Calculated properties

One NH3 molecule in glassy GeSe2 (bottleneck of one cell, d(center–nearest atom) = 2 Å in the unperturbed host, guest–host d_min = 2.40 Å for H···Se) was studied in PBE0-D3(BJ) on r2SCAN+rVV10 geometries (remark: not checked against measurements; a learned potential made the glass; a lower path may be missing; the top is approximate, as no saddle converged), where its bottleneck energy of the easiest permeation path through the glass, relative to the permeant in vacuum equals 0.25 eV.
One H2 molecule in glassy La2Si2O7 (at one cell's bottleneck, in a ring of 2 La, 3 Si and 5 O atoms, centred 1.76 Å from the nearest atom of the undisturbed glass, closest contact H to O 1.96 Å) was studied in PBE0-D3(BJ) on r2SCAN+rVV10 geometries (remark: not checked against measurements; a learned potential made the glass; a structure isn't fully relaxed; the top is approximate, as no saddle converged), where its bottleneck energy of the easiest permeation path through the glass, relative to the permeant in vacuum equals 0.88 eV and its diffusion barrier (highest point on the lowest-barrier path through the glass, relative to the lowest-energy site) equals 0.87 eV.